Simulation summary

* amorphous InGaZnO4 of low density (5.53 g/cm³), Zn atom (bonded to 4 O; 3.95 Å from the defect) at an O vacancy holding one H (charge +1; as H on metal; the missing O was bonded to 3 In and 1 Ga; nearest metals Ga at 1.9 Å, In at 2.3 Å, In at 2.4 Å, In at 2.5 Å and In at 3.0 Å): DFT (r2SCAN) (remark: such values missed their lab check; a learned potential made the glass) ⁶⁷Zn quadrupolar coupling constant C_Q -23.9 MHz, EFG asymmetry parameter η 0.73
* amorphous mixed oxide of indium, gallium and zinc in the atomic proportions 1:3:6, Zn atom (bonded to 4 O; 2.63 Å from the defect) at interstitial H (charge -1; as a hydroxyl; nearest metals Zn at 2.5 Å, Ga at 2.5 Å, In at 2.6 Å, Zn at 2.6 Å and Zn at 2.9 Å): HSE06 on r²SCAN geometries (remark: such values missed their lab check; a learned potential made the glass; metals trap two of the electrons, and in HSE06 such forms are almost never as stable as charge +1; includes a lasting rearrangement of the glass) ⁶⁷Zn quadrupolar coupling constant C_Q 20.6 MHz
* amorphous mixed oxide of indium, gallium and zinc in the atomic proportions 1:1:2, Zn atom (bonded to 4 O at 1.91 to 2.09 Å), pristine structure from quench run 4: DFT (r2SCAN) (remark: such values missed their lab check; a learned potential made the glass) ⁶⁷Zn quadrupolar coupling constant C_Q 26.3 MHz, EFG asymmetry parameter η 0.51
* amorphous mixed oxide of indium, gallium and zinc in the atomic proportions 1:2:1, Zn atom (bonded to 3 O; to 4 O without the defect; 2.89 Å from the defect) at interstitial H (charge -1; as a hydroxyl; nearest metals Ga at 2.4 Å, Zn at 2.5 Å, Zn at 2.5 Å, In at 2.6 Å and Ga at 2.8 Å): LAK on r²SCAN geometries (remark: such values missed their lab check; a learned potential made the glass; metals trap two of the electrons, and in HSE06 such forms are almost never as stable as charge +1) ⁶⁷Zn quadrupolar coupling constant C_Q 17.7 MHz
* amorphous mixed oxide of indium, gallium and zinc in the atomic proportions 5:1:6, Zn atom (bonded to 5 O at 1.98 to 2.25 Å), pristine structure from quench run 1: LAK on r²SCAN geometries (remark: such values missed their lab check; a learned potential made the glass; the sign means little, as η is near 1) ⁶⁷Zn quadrupolar coupling constant C_Q 13.2 MHz
* a-InZnO (In:Zn = 1:3), Zn atom (bonded to 4 O; 3.55 Å from the defect) at an O vacancy (charge 0; the missing O was bonded to 2 In and 2 Zn; nearest metals In at 1.7 Å, Zn at 2.3 Å, In at 2.5 Å, Zn at 2.6 Å and Zn at 3.1 Å): HSE06 on r²SCAN geometries (remark: such values missed their lab check; a learned potential made the glass; it may ionize in a larger cell; includes a lasting rearrangement of the glass; the sign means little, as η is near 1) ⁶⁷Zn quadrupolar coupling constant C_Q 6.8 MHz
* amorphous mixed oxide of indium, gallium and zinc in the atomic proportions 2:1:1, Zn atom (bonded to 3 O at 1.87 to 2.03 Å), pristine structure from quench run 2: DFT (r2SCAN) (remark: such values missed their lab check; a learned potential made the glass) ⁶⁷Zn quadrupolar coupling constant C_Q 47.2 MHz, EFG asymmetry parameter η 0.47
* a-GaZnO (Ga:Zn = 1:1), Zn atom (bonded to 4 O; 3.61 Å from the defect) at interstitial H (charge -1; as a hydroxyl; nearest metals Ga at 2.3 Å, Zn at 2.5 Å, Zn at 2.8 Å, Zn at 2.9 Å and Zn at 3.0 Å): HSE06 on r²SCAN geometries (remark: such values missed their lab check; a learned potential made the glass; metals trap two of the electrons, and in HSE06 such forms are almost never as stable as charge +1; includes a lasting rearrangement of the glass) ⁶⁷Zn quadrupolar coupling constant C_Q 16.4 MHz
* amorphous mixed oxide of indium, gallium and zinc in the atomic proportions 3:1:1, Zn atom (bonded to 4 O; 2.98 Å from the defect) at an O vacancy holding one H (charge -1; as H on metal; the missing O was bonded to 2 In and 1 Zn; nearest metals In at 1.6 Å, In at 2.1 Å, In at 2.2 Å, Zn at 2.6 Å and Zn at 3.1 Å): HSE06 on r²SCAN geometries (remark: such values missed their lab check; a learned potential made the glass; it may ionize in a larger cell; metals trap two of the electrons, and in HSE06 such forms are almost never as stable as charge +1) ⁶⁷Zn quadrupolar coupling constant C_Q 21.3 MHz
* amorphous In-Ga-Zn oxide (In:Ga:Zn = 3:2:1), Zn atom (bonded to 4 O; 3.45 Å from the defect) at an O vacancy holding one H (charge +1; as H on metal; the missing O was bonded to 2 In, 1 Ga and 1 Zn; nearest metals Ga at 1.9 Å, Zn at 2.5 Å, In at 2.7 Å, In at 3.1 Å and In at 3.6 Å): DFT (r2SCAN) (remark: such values missed their lab check; a learned potential made the glass) ⁶⁷Zn quadrupolar coupling constant C_Q 33.7 MHz, EFG asymmetry parameter η 0.36
* a-InZnO (In:Zn = 1:1), Zn atom (bonded to 4 O; 3.26 Å from the defect) at an O vacancy (charge 0; the missing O was bonded to 3 In and 1 Zn; nearest metals Zn at 1.9 Å, In at 2.1 Å, In at 2.2 Å, In at 2.7 Å and Zn at 3.3 Å): HSE06 on r²SCAN geometries (remark: such values missed their lab check; a learned potential made the glass; the structure isn't a minimum in HSE06; it may ionize in a larger cell) ⁶⁷Zn quadrupolar coupling constant C_Q -17.5 MHz
* amorphous Ga-Zn oxide (Ga:Zn = 2:1), Zn atom (bonded to 5 O at 2.03 to 2.26 Å), defect-free, quenched sample 2: LAK on r²SCAN geometries (remark: such values missed their lab check; a learned potential made the glass) ⁶⁷Zn quadrupolar coupling constant C_Q 14.5 MHz
* a-GaZnO (Ga:Zn = 1:5), Zn atom (bonded to 4 O at 1.93 to 2.11 Å) (the lower in coupling of 2 such), pristine structure from quench run 1: r²SCAN with semicore states (remark: such values missed their lab check; a learned potential made the glass) ⁶⁷Zn quadrupolar coupling constant C_Q -21.6 MHz
* amorphous mixed oxide of indium, gallium and zinc in the atomic proportions 5:1:3, Zn atom (bonded to 4 O; 3.10 Å from the defect) at interstitial H (charge -1; as a hydroxyl; nearest metals Zn at 2.4 Å, In at 2.5 Å, In at 2.6 Å, In at 2.9 Å and In at 3.1 Å): HSE06 on r²SCAN geometries (remark: such values missed their lab check; a learned potential made the glass; it may ionize in a larger cell; metals trap two of the electrons, and in HSE06 such forms are almost never as stable as charge +1; includes a lasting rearrangement of the glass) ⁶⁷Zn quadrupolar coupling constant C_Q -22.3 MHz
* amorphous In-Zn oxide (In:Zn = 1:2), Zn atom (neighbours O at 1.93, 1.97 and 1.99 Å; H at 1.60 Å; nearest metal In at 2.82 Å; 1.6 Å from the defect) at interstitial H (charge -1; as H on metal; nearest metals Zn at 1.6 Å, In at 2.0 Å, Zn at 2.3 Å, Zn at 2.8 Å and In at 3.3 Å): HSE06 on r²SCAN geometries (remark: such values missed their lab check; a learned potential made the glass; usually not the lowest form at this charge) ⁶⁷Zn quadrupolar coupling constant C_Q 16.5 MHz, EFG asymmetry parameter η 0.88
* amorphous In-Zn oxide (In:Zn = 1:5), Zn atom (bonded to 4 O; 2.53 Å from the defect) at interstitial H (charge +1; as a hydroxyl; nearest metals Zn at 2.4 Å, Zn at 2.5 Å, Zn at 2.5 Å, Zn at 2.6 Å and Zn at 2.7 Å): LAK on r²SCAN geometries (remark: such values missed their lab check; a learned potential made the glass; includes a lasting rearrangement of the glass) ⁶⁷Zn quadrupolar coupling constant C_Q -20.3 MHz
* amorphous mixed oxide of indium, gallium and zinc in the atomic proportions 1:1:4, Zn atom (with a share of the trapped electrons; neighbours O at 1.92, 1.98 and 2.05 Å; nearest metal In at 2.58 Å; 2.47 Å from the defect) at interstitial H (charge -1; as a hydroxyl; nearest metals Zn at 2.4 Å, Zn at 2.5 Å, Ga at 2.5 Å, Ga at 2.8 Å and In at 3.2 Å): HSE06 on r²SCAN geometries (remark: such values missed their lab check; a learned potential made the glass; it may ionize in a larger cell; metals trap two of the electrons, and in HSE06 such forms are almost never as stable as charge +1; includes a lasting rearrangement of the glass) ⁶⁷Zn quadrupolar coupling constant C_Q 15.4 MHz, EFG asymmetry parameter η 0.64